When the band of the rock of SiH3 bonded to Sn (2 modes per cell) at the reacting site after the step SiH4(g) → SiH3* + H* (at the two atoms of one dimer (bare Si and bare Sn)) on clean Si(001)-2×1 (2.4 nm² cell) is calculated with PBEsol (remark: the product may have lower forms), the intensity-weighted ⟨ν̃_harm⟩ is 452 cm-1.